Simulation summary

| formula | system | method | remark | result |
|---|---|---|---|---|
| (0001) surface of β-Si$_{3}$N$_{4}$ terminated by NH$_{2}$ (6.0 nm⁻²) and NH (6.0 nm⁻²) | etch step (*N)2(*NH)Si(SH) + HF(g) → (*N)2(*NH)SiF + H2S(g) (HF replacing SH), 1.50 nm² cell | rev-vdW-DF2//r²SCAN+rVV10 | r2SCAN+rVV10 missed its lab check on barriers | intrinsic activation barrier (referenced to the adsorbed reactants) 1.70 eV; E(TS) − E(separated reactants) 1.24 eV; ΔE‡_rev (adsorbed products → TS) 2.34 eV |
| silicon (100)-(2×1) with a single hydrogen on each dimer atom | etch step F2(g) → F (on a further Si and a further Si) + F (on its neighbour Si), with the surface's Si-Si parted (the first reaction of F2 near the Si-Si back bond of (*Si)2(*SiH)SiF), 1.18 nm² cell | r²SCAN+rVV10 | this method missed its lab check on barriers; another bond may react more easily; no saddle was found | barrier height measured from the initial state of the reaction path 0.00 eV |
| H-covered Si(001)-2×1 | reaction SiH4(g) + H* → SiH3* + H2(g) (exchange with a surface group; the two bonds swap partners) at a surface Ge atom next to Ge, 2.36 nm² cell | r²SCAN+rVV10 | not checked against measurements | transition-state energy relative to the adsorbed state 2.34 eV; apparent activation energy (TS relative to the separated reactants) 2.15 eV; ΔE‡_rev (adsorbed products) 2.46 eV; overall energy barrier including desorption (largest rise from any state to a later one) 2.34 eV |
| clean Ge(001)-(2×1) | reaction SiH3CH3(g) → SiH2CH3* + H* (dissociative adsorption; SiH2CH3 goes to the Ge atom and H to the B atom) at the two atoms of one dimer (bare Ge and bare B), 2.56 nm² cell | HSE06-D3(BJ)//r²SCAN+rVV10 | r2SCAN+rVV10 missed its lab check on barriers; a barrierless path may exist; a higher saddle may lie on the way; a lower path may exist; the saddle covers only a later part of the step; the saddle may be that of another motion | forward barrier from the beginning of the reaction path 0.15 eV; apparent activation energy (TS relative to the separated reactants) -0.74 eV; energy barrier of the reverse step 1.20 eV |